Computed values

Q: What does PET-OMat-S (machine-learned potential) give for BaMgS₂ [Pmmn, #59] (remark: without LO-TO splitting)?
A: The maximum zone-center phonon frequency (no LO-TO splitting) is 336 cm^-1.